{"formula": "Mg_In with added H near the a-Al₂O₃/a-In₃GaZn₂O₈ interface", "case": "2.4 Å into the amorphous In3GaZn2O8 from interface 1", "xc": "HISS", "remark": "one site in one model; one charge is only metastable; the same calculation in HSE06 missed its lab check", "(0/-2) charge transition level above the VBM of amorphous In₃GaZn₂O₈ [eV]": 4.49}